First-principles data

* coherent rutile TiO2/ZrO2 multilayer with periodic (110) stacking, 1 cation planes alternating with 3, at zero stress, Pm space group, undistorted rutile axes ordered a ≤ b: PBEsol on r2SCAN+rVV10 geometries (remark: not checked against measurements) site-averaged aa component of the O Born effective charge tensor -2.77 e, mean oxygen dynamical effective charge along the b axis -2.77 e, site-averaged BEC of O along c -3.14 e